{"formula": "Pt8NiFe", "sg": "#10", "xc": "PBEsol", "alloy formation enthalpy from the R-3m parent compounds FePt4 and NiPt4 [meV/atom]": -15.28, "Voigt-Reuss-Hill Poisson ratio ν_VRH": 0.356, "longitudinal wave velocity of the polycrystalline aggregate [km s⁻¹]": 4.447, "aggregate shear-wave velocity VS [km s⁻¹]": 2.104, "Debye temperature ΘD from the average sound velocity [K]": 290.0}